rev-vdW-DF2 gives cyclo[C(CH<sub>3</sub>)(SiH<sub>3</sub>)CHCHCHCH]* → cyclo[C(CH<sub>3</sub>)(SiH<sub>2</sub>)CHCHCHCH]* + H* on Si-terminated PtSi(011) (b < a < c) (remark: this method missed its lab check; the barrier may be too low, as DFT didn't follow the whole path) a forward barrier E<sub>a</sub>,fwd, referenced to the adsorbed reactant of 0.29 eV and an apparent activation energy relative to the gas-phase reactant of -1.52 eV.

RPBE gives vacancy-mediated Mg diffusion on the Co sublattice in α-cobalt metal (path: the lowest for long-range travel) an E<sub>m</sub> of 0.99 eV.

rev-vdW-DF2 predicts that conversion of surface-bound cyclo[CH(O)CHCHCHCHCH] to cyclo[CCHCH(O)CHCHCH] by O adatoms, with OH* as co-product, on Ru(10-15) (remark: this method missed its lab check) has an E<sub>TS</sub> − E<sub>IS</sub>, with the reactants adsorbed separately as the initial state of 1.21 eV.

r²SCAN ΔSCF on r²SCAN+rVV10 geometries predicts that a C atom (in CH3; bonded to 3 H, and to 3 Mo of the surface) of reacted AlMe3 (split into C2H6Al (on O) and CH3 (on Mo)) on Mo(110) with half a monolayer of O adsorbed at three-fold hollows in a (2×1) pattern (at a coverage of 0.89/nm²) (remark: its lab check passed, but had no case like this; other products may be lower) has a BE(C 1s) relative to the Fermi edge with single-line experimental calibration of 283.71 eV.

PBE0-D3(BJ) predicts that the gas-phase reaction Cu(OtBu) → Cu(OH) + Me2C=CH2 (remark: not checked against measurements) has an enthalpy of reaction at 298 K of 65.5 kJ/mol and a reaction entropy at a temperature of 298 K and a pressure of 1 bar of 170 J/(mol K).

DFT (r2SCAN) gives an O atom (bonded to 2 Ga and 1 Zn; 2.99 Å from the defect) at an O vacancy (charge 0; the missing O was bonded to 3 In and 1 Ga; nearest metals In at 1.6 Å, In at 2.2 Å, In at 2.5 Å, Ga at 2.6 Å and Zn at 3.4 Å) in low-density amorphous InGaZnO<sub>4</sub> (4.75 g/cm³) (remark: such values missed their lab check; a learned potential made the glass; the sign means little, as η is near 1) a C_Q (e²qQ/h) of ¹⁷O of 4.82 MHz and a quadrupole asymmetry parameter η of 0.90.

r²SCAN+rVV10//rev-vdW-DF2 predicts that the bond scission of adsorbed Ni(CO)<sub>2</sub> that gives Ni(CO)* and CO* on the Si-terminated (111) surface of NiSi<sub>2</sub> (remark: this method puts whole depositions too far uphill) has a reaction energy at infinite separation of the adsorbed species of 0.37 eV.

r²SCAN+rVV10 on rescaled r²SCAN geometries predicts that P hopping between interstitial positions in ruthenium monoaluminide (RuAl) [Pm-3m] (remark: not checked against measurements) has an activation barrier for 3D migration neglecting zero-point vibrational energy of 0.34 eV and a ZPE-corrected 3D migration barrier (ZPE from r2SCAN) of 0.31 eV.

rev-vdW-DF2//r²SCAN+rVV10 gives the reaction O-H* + HfCl4 → O-HfCl3* + HCl at a full inhibitor layer of (dimethylamino)trimethylsilane (bound by SiMe3(NMe2) + H* → SiC3H9* + C2H7N; 2.7 per nm²) on amorphous MoO<sub>3</sub> with 4.1 OH/nm² (model of the native oxide on Mo) (slab cell with a surface area of 1.46 nm²) (remark: not checked against measurements; a surface atom is drawn up, over an unknown barrier; from a constrained structure, not a true saddle; one patch of a glass that a learned potential made; the products lie above the transition state) a transition-state energy referenced to the reactants at infinite separation of -0.26 eV and a ΔE‡ shift of the TS level by the inhibitor (inhibited − uninhibited, best site on each) of 0.23 eV.

DFT-LDA gives N/F-substituted SrTiO<sub>3</sub> in the perovskite structure (1 O-site N and 1 O-site F per 8 f.u.) (minimum-energy configuration among those sampled, fully optimized, P1 symmetry, a ≤ b ≤ c in pseudocubic notation, monodomain, clamped-cell response at 0 K) (remark: the same calculation in r2SCAN+rVV10 missed its lab check; a very soft mode makes the permittivity uncertain along one axis; functionals disagree on how polar it is; the cell is polar, so this may be a frozen ferroelectric's response; its symmetry isn't settled; omits the quantum motion that keeps real SrTiO3 non-polar) an average total (electronic + ionic) dielectric constant of 258, a static dielectric tensor component ε<sub>aa</sub> of 239, a static relative permittivity along the b axis of 257 and a static k value in the c direction of 278.

DFT (PBEsol) gives ZrO<sub>2</sub> with the monoclinic P21/c structure, Yb acceptors on 12.5% of the cation sublattice, O-site vacancies (3.12%) providing charge compensation (σ = 0, single SQS configuration, Zr<sub>28</sub>Yb<sub>4</sub>O<sub>62</sub>) (remark: not checked against measurements; 4f levels left out) a calculated VBM–CBM gap (counting any defect levels) of 3.41 eV.

DLPNO-CCSD(T)/CBS//B3LYP-D4 plus ωB97M-V/SMD solvation with no outer waters predicts that CN⁻ binding to [Ga(H<sub>2</sub>O)<sub>6</sub>]³⁺ in water (giving [Ga(CN)(H<sub>2</sub>O)<sub>5</sub>]²⁺ + H<sub>2</sub>O) (ligand, in any protonation state: cyanide) (remark: the same calculation in ωB97M-V/SMD missed its lab check; the method's mean absolute error on like measurements is 9.5 log units) has a log10 K<sub>assoc</sub> at T = 25 °C of 15.9.

scalar-relativistic ωB97M-V gives an isolated pair of neutral H and Rh atoms (lowest electronic state found, head-on collision, by centre-of-mass energy) (remark: not checked against measurements) a minimum approach distance at an energy of 1000 eV of 0.1903 Å and a minimum approach distance at an energy of 3000 eV of 0.1021 Å.

ωB97M-V//ωB97X-D3(BJ) gives the gas-phase dissociation GeEtCl2⁺ → GeEtCl⁺ + Cl (remark: not checked against measurements) an E<sub>diss</sub> at 0 K of 3.59 eV.

PBE0-D3(BJ)//ωB97X-D3(BJ) predicts that the gas-phase reaction Al(CH3CH(CH3)O)(CH3)2 + B(OH)(OSiH3)2 → Al(OB(OSiH3)2)(CH3CH(CH3)O)(CH3) + CH4 (second reactant: a molecular model of boron's hydroxyl; surface modeled: silica) (remark: not checked against measurements) has an enthalpy of activation at 298 K (singlet pathway, from separated reactants) of -21.1 kJ/mol.

DFT (r2SCAN) predicts that interstitial H near the interface of nitrided SiO2 on the polar faces of 4H-SiC (1.2 Å into the amorphous SiO2 from interface 2, the C face, (000-1), of 4H-SiC against nitrided SiO2, bonded to 1 N at charge +1, bonded to 1 C at charge -1, Fermi level at the VBM of 4H-SiC, against H2 molecules) (remark: one site in one model; probably a metastable form; the H stays a proton, with its electrons on the stack's own atoms; not checked against measurements) has a formation energy, charge state 0 of 0.60 eV.